Formula, System, Functional, Remark, Result
Ga-Zn-O in the amorphous phase (Ga:Zn at. ratio 1:1), "Ga atom (neighbours O at 1.82, 1.83, 1.83 and 1.86 Å; nearest metal Ga at 3.00 Å; 4.67 Å from the defect) at an O vacancy holding one H (charge 0; as H on metal; the missing O was bonded to 3 Ga; nearest metals Ga at 1.9 Å, Ga at 2.0 Å, Ga at 2.4 Å, Zn at 2.9 Å and Zn at 3.4 Å)", LAK on r2SCAN geometries, a learned potential made the glass; it may ionize in a larger cell; this form is never the stable one in HSE06, atomic s spin population ρ_s in the PAW sphere 0.005 electrons; α minus β p-electron population in the atom's PAW sphere 0.003 electrons; net spin of d character in the atom's projector augmented-wave sphere 0.001 electrons
IrCl(CO)3/Al(CH3)3 thermal ALD of IrAl (IrCl(CO)3 dosed first) on Al/Ir-terminated IrAl(110), "doses: 10 Pa for 2 s then 100 Pa for 10 s, with 5 s purges", a mean-field microkinetic model on RPBE//rev-vdW-DF2 (worse than guessing on published processes), "this model missed its lab check; growth from the precursor alone may be false; the model has no sink for the precursor's carbon, so any that stays limits growth; saturation is unsure, as dense layers rebuild the surface; unlimited, CVD-like growth from an endless supply of gas, off the film's composition, with solid C favoured; not yet steady", net number of Ir atoms deposited per unit area per cycle at 200 °C 0.68 atoms/nm²